First-principles data

At the r2SCAN+rVV10 level, LaTh4Se5 (C2/m) shows a ΔHf of -1.84 eV atom⁻¹.

According to r2SCAN+rVV10, CsNpS3 (Pm-3m) has a ΔHf of -1.53 eV atom⁻¹.

At the DFT (r2SCAN) level, Cs3Sr2CeO6 (C2/m) shows a ΔHf of -2.38 eV atom⁻¹.

According to DFT (r2SCAN), Sr12Zn5In (Immm) has a ΔHf of -0.16 eV atom⁻¹.

According to DFT (r2SCAN), MgPtTe (F-43m) has a ΔHf of -0.73 eV atom⁻¹.

At the DFT (r2SCAN) level, LaScNi4Ga2 (P-6m2) shows a ΔHf of -0.51 eV atom⁻¹.

At the DFT (r2SCAN) level, Ti2SnN (P63/mmc) shows a ΔHf of -1.16 eV atom⁻¹.

According to r2SCAN+U, CsNpCl6 (R-3m) has a ΔHf of -1.92 eV atom⁻¹.